Calculations on Be<sub>2</sub>Hg<sub>2</sub>ZnS<sub>5</sub> (space group No. 119) (-2.4% [110] uniaxial strain) with r²SCAN yield a calculated band gap of 1.36 eV.
Calculations on silver aluminate (AgAlO<sub>2</sub>) (space group No. 156) with PBEsol yield a lowest optical phonon at the zone centre (negative if imaginary) of -48.26 cm⁻¹, a mean electronic relative permittivity of 5.726, a long-wavelength refractive index (mean over directions) of 2.393 and a birefringence (extraordinary less ordinary index) of 0.122.
With LAK, we obtain for HfGeSi2O8 (space group Immm) a calculated band gap of 3.33 eV.
With MS-PBEl, we obtain for Y8Si5C (space group I-4) a density of states within about 0.4 eV of the Fermi level of 0.351 states/eV per atom.
Calculations on lithium thiogallate (LiGaS<sub>2</sub>) (space group No. 122) with PET-OMat-S (machine-learned potential) yield a shear modulus (Hill average) of 23.88 GPa, a Young's modulus (Hill average) of 60.66 GPa, an elastic constant C11 of 65.18 GPa, an elastic constant C12 of 27.54 GPa, an elastic constant C13 of 36.59 GPa and an elastic constant C33 of 64.99 GPa.
With PET-MAD-S 1.6+D3(BJ) (machine-learned potential), we obtain for Zr3TiF8 (space group R3m) a formation energy of -3.06 eV/atom.
With PBEsol, we obtain for ScIn2Ga2N5 (space group R3m) a bulk modulus of 152 GPa.
With r²SCAN, we obtain for Ba<sub>6</sub>S<sub>5</sub>Te (space group No. 12) (shear strain of +4.5% between the [001] and [010] directions) a mean distance to the nearest neighbour of 3.169 Å, a shortest distance from S to its first shell of neighbours of 3.121 Å and a longest distance from S to its first shell of neighbours of 3.342 Å.
With TASK, we obtain for NaCaCO3F (space group P-6m2) a calculated band gap of 6.61 eV.
With PET-OMat-S (machine-learned potential), we obtain for ScLa<sub>2</sub>Ga<sub>3</sub> (space group No. 123) a shear modulus (Hill average) of 24.27 GPa, a Young's modulus (Hill average) of 63.88 GPa, an elastic constant C11 of 66.32 GPa, an elastic constant C12 of 53.45 GPa, an elastic constant C13 of 48.49 GPa and an elastic constant C33 of 91.47 GPa.
Calculations on CsKS (space group P42/mmc) (on the lattice of CsRbS) with HSE06 yield a mean distance to the nearest neighbour of 3.463 Å and a mean distance from the K site to its 4 nearest neighbours of 3.463 Å.
Calculations on KLiBe<sub>2</sub>As<sub>2</sub> (space group No. 164) with PET-OMAD-S+D3(BJ) (machine-learned potential) (remark: doubtful: it relaxed to a cell whose proportions differ from the given one's by over 8%) yield a shear modulus (Hill average) of 40.04 GPa, a Young's modulus (Hill average) of 96.26 GPa, an elastic constant C11 of 139.0 GPa, an elastic constant C12 of 25.26 GPa, an elastic constant C13 of 22.34 GPa and an elastic constant C33 of 81.88 GPa.